Computed values

otherwise H-covered diamond(110), reaction NH3(g) → NH2* + H* (dissociative adsorption) at two bonded surface atoms (bare C and bare C), 1.07 nm² cell by transition-state theory on ωB97M-V//r²SCAN+rVV10 (remark: r2SCAN+rVV10 missed its lab check on barriers) => common logarithm of the barrier-crossing frequency per free site, in s⁻¹, from the gas at 1 Torr and 700 °C -2.9, common logarithm of the barrier-crossing frequency per free site, in s⁻¹, from the gas at 1 Torr and 900 °C -2.0, common logarithm of the barrier-crossing frequency per free site, in s⁻¹, from the gas at 1 Torr and 1100 °C -1.4
GaAs (001) (clean, c(4x4) beta reconstruction), reaction In(CH3)3(g) → In(CH3)2* + CH3* (dissociative adsorption) at the two atoms of one dimer (bare As and bare As), dimer located midway along its block, lateral cell area 1.28 nm² by transition-state theory on rev-vdW-DF2//r²SCAN+rVV10 (remark: r2SCAN+rVV10 missed its lab check on barriers) => common logarithm of the barrier-crossing frequency per free site, in s⁻¹, from the gas at 1 Torr and 400 °C -5.4, common logarithm of the barrier-crossing frequency per free site, in s⁻¹, from the gas at 1 Torr and 550 °C -4.4, common logarithm of the barrier-crossing frequency per free site, in s⁻¹, from the gas at 1 Torr and 700 °C -3.7, log10 k (s⁻¹) for barrier crossing from the adsorbed state, 400 °C 3.1, log10 k (s⁻¹) for barrier crossing from the adsorbed state, 550 °C 4.7, log10 k (s⁻¹) for barrier crossing from the adsorbed state, 700 °C 5.8
OH-terminated amorphous SiO$_2$ (4.1 OH nm⁻²), etch step (*O)2SiF2 + H(g) → (*O)SiHF2 + *O• (H• breaking the Si-O back bond, from the Si side; once the site has reacted with 1 HF), initial bonds (Å) of one Si at the site: F 1.57, F 1.58, O 1.60, O 1.61, bond broken: 1.61 Å, cell area: 1.45 nm² by transition-state theory on HSE06-D3(BJ)//r²SCAN+rVV10 with a ωB97M-V cluster correction (remark: r2SCAN+rVV10 missed its lab check on barriers; a lower path may exist; one patch of a glass that a learned potential made; one site of one small amorphous model; semilocal DFT tends to lower or remove radicals' barriers; the saddle may be that of another motion; the surface is metastable, as it has a lower form) => log10 of the elementary-step rate per free surface site in s⁻¹ from the gas at p = 1 Torr and T = 25 °C -44.6, log10 of the elementary-step rate per free surface site in s⁻¹ from the gas at p = 1 Torr and T = 250 °C -23.3, log10 of the elementary-step rate per free surface site in s⁻¹ from the gas at p = 1 Torr and T = 600 °C -12.0
bare Ge(001)-2×1 surface, reaction H2S(g) → SH* + H* (dissociative adsorption) at neighbouring atoms of two dimers in one row (bare Ge and bare Ge), in-plane supercell area 2.56 nm² by transition-state theory on RPBE//r²SCAN+rVV10 (remark: r2SCAN+rVV10 missed its lab check on barriers) => common logarithm of the barrier-crossing frequency per free site, in s⁻¹, from the gas at 1 Torr and 500 °C 1.9, log10 k (s⁻¹) for barrier crossing from the adsorbed state, 300 °C 10.4, log10 k (s⁻¹) for barrier crossing from the adsorbed state, 400 °C 10.6